Simulation summary

With revTPSS, we obtain for tetragonal PbZn₂PSb [#99] (at 1 GPa) a DOS within ~0.2 eV of EF of 0.384 states/eV per atom.
With PBEsol, we obtain for SrLaFe2O6 [P4/mmm] (-1% uniaxial strain along [001]) a DOS within ~0.2 eV of EF of 0.319 states/eV per atom, an electron spin polarization in an energy window around EF of -50.09 %, a maximum local spin moment of 2.668 μB, a strain energy per atom of 0.915 meV per atom and a uniaxial stress σ (positive in tension) of -2.572 GPa.